DFT results

K2H6SiO6 [R-3] / HSE06+BSE / binding energy of the lowest direct exciton 1.155 eV / energy of the lowest bright exciton 5.979 eV / refractive index at 589 nm with excitons 1.619
ordered Mg0.75Cd0.25O [C2/m], on the lattice of Mg3ZnO4 / HSE06+BSE / binding energy of the lowest direct exciton 0.461 eV / refractive index at 589 nm with excitons 1.865
cesium pentafluoroaluminate (Cs2AlF5) [P4/mmm] / HSE06+BSE / binding energy of the lowest direct exciton 1.525 eV / energy of the lowest bright exciton 6.472 eV / refractive index at 589 nm with excitons 1.461
α-quartz SiO2 [P3221], +2% biaxial strain in the (0001) plane, other dimensions held / HSE06+BSE / binding energy of the lowest direct exciton 1.272 eV / refractive index at 589 nm with excitons 1.624; vs experiment: unstrained SiO2 (quartz, P3121): refractive index 1.544 (optical frequencies); unstrained SiO2 (α-quartz, P3121): exciton binding energy 0.6 eV (single crystal, approximate, absorption edge minus first exciton peak)